Calculated properties

We ran WC on Ba₃TaTi₂O₉ (Cmmm, orthorhombic) (+1% uniaxial strain along [001]) and found that its theoretical band gap is 0.00 eV.